{"formula": "monoclinic Rb2AcYSe4", "sg": "P2/m", "case": "I incorporated on the Se sublattice (ISe) (next to 2 Ac, 3 Rb and 1 Y), 1 in every 16 substituted", "xc": "HSE06", "calculated widest gap near the Fermi level [eV]": 2.937, "calculated gap between filled and empty levels [eV]": 0.000}
{"formula": "orthorhombic KLaTi2O6", "sg": "Amm2", "case": "Se incorporated on the O sublattice (SeO) (site 3 of 3), 1 in every 24 substituted", "xc": "DD-PBE0", "calculated widest gap near the Fermi level [eV]": 3.230, "calculated gap between filled and empty levels [eV]": 3.230}
{"formula": "triclinic Li10Ga2SeS7", "sg": "P-1", "case": "pair in the middle configuration", "xc": "HSE06", "calculated widest gap near the Fermi level [eV]": 3.806, "calculated gap between filled and empty levels [eV]": 3.806, "interaction energy of the pair (negative for attraction) [eV]": -0.009}
{"formula": "chalcopyrite cadmium tin phosphide", "sg": "I-42d", "xc": "r2SCAN50", "calculated widest gap near the Fermi level [eV]": 3.509, "calculated gap between filled and empty levels [eV]": 3.509, "experimental value": "band gap = 1.14 eV"}